First-principles data

## protonolysis reaction Si(OCH₃)₄(g) + CH₃CH₂OH(g) → Si(OCH₂CH₃)(OCH₃)₃(g) + CH₃OH(g)
ωB97X-D3(BJ) results
reacting Si-O bond length in reactant 1: 1.63 Å
Mayer bond index for the Si-O bond that reacts in the first reactant: 1.21
atomic charge of Si in the first reactant from Hirshfeld population analysis: 0.55 e
R_H–O (reacting bond in reactant 2): 0.96 Å
Mayer bond order of the reacting H-O bond in the second reactant: 0.98

## SiHI2 adsorbed on Si-terminated IrSi(011) (axes b < a < c) precovered with 2.5 CH2CHCH2 per nm², supercell area of 1.57 nm²
RPBE//rev-vdW-DF2 results
remark: the same calculation in rev-vdW-DF2 missed its lab check on clean surfaces; the layer rearranges into a higher form than its reference, and a lower one may exist
formation energy relative to HI(g), SiH₄(g) and H₂(g): -1.62 eV

## CH₃ adsorbed on Ru(10-15) precovered with 2,3-dimethylbutadiene at 1.2 molecules per nm², 1.69 nm² cell, dmbd: 2,3-dimethylbutadiene
r2SCAN+rVV10//rev-vdW-DF2 results
remark: the same calculation in rev-vdW-DF2 missed its lab check on clean surfaces
E_ads (negative if bound): -2.61 eV

## β-phase Ga₂O₃(010) surface after hydroxylation, with areal densities of 5.8 nm⁻² for terminal OH and 5.8 nm⁻² for bridging OH, reaction O-H* + AlMe3 → O-AlMe2* + CH4 (first ligand exchange), 1.37 nm² supercell
rev-vdW-DF2//r2SCAN+rVV10 results
remark: r2SCAN+rVV10 missed its lab check on barriers
forward reaction barrier from the adsorbed state: 0.46 eV
saddle-point energy relative to the separated reactants: -0.85 eV
activation energy of the reverse reaction starting from the adsorbed products: 2.09 eV

## amorphous InGaZnO₄ generated with a cooling rate of 3 K/ps, O atom (bonded to 1 In, 1 Ga and 2 Zn; 2.64 Å from the defect) at an O vacancy with one H 3.4 Å away (charge -1; as H on metal; the missing O was bonded to 2 Ga and 2 Zn; the metals nearest to the vacant site are Zn at 1.3 Å, Zn at 1.6 Å, Ga at 2.3 Å, In at 2.8 Å and Ga at 3.2 Å)
HSE06 on r2SCAN geometries results
remark: such values missed their lab check; a learned potential made the glass; it may ionize in a larger cell; metals trap two of the electrons, and in HSE06 such forms are almost never as stable as charge +1
¹⁷O quadrupole coupling constant (C_Q): -3.11 MHz

## HfZrO₄ (#7), N-on-O substitution next to an Y-on-Hf substitution, polar orthorhombic phase, Hf and Zr in alternate (001) planes, charge +3, spin 1/2, on the O site with 2 Hf and 1 Zr at a mean 2.11 Å, about C1 symmetry, nucleus: Hf with 7 O at 2.07 to 2.34 Å, 3.19 Å from the atom with the most spin
DD-PBE0 on HSE06 geometries results
remark: the isotropic part lacks core polarization
A_iso(¹⁷⁷Hf): 22.5 MHz
axial part (A∥ − A_iso)/2 of the ¹⁷⁷Hf hyperfine tensor: 2.83 MHz

## c-Si, Au substitutional next to interstitial Si, overall spin moment 1 μB when the defect charge is 0, 0 μB when it is -1, metastable arrangement when it is -1
HISS results
remark: it has rearranged away from the named sites; one charge is never the lowest (negative U); such values missed their lab check
vertical PL energy, valence band hole captured by the defect at q = -1: 1.41 eV

## wurtzite GaN, Al-on-Ga substitution next to interstitial N, charge +2, C1 symmetry, local vibrational mode: the highest of 8, mainly a stretch of N-N
DFT-r2SCAN results
harmonic ¹⁴N → ¹⁵N isotope shift for the defect N atom: -33.0 cm^-1
Δω_harm (¹⁴N → ¹⁵N, one N at 1.18 Å from the defect N): -29.9 cm^-1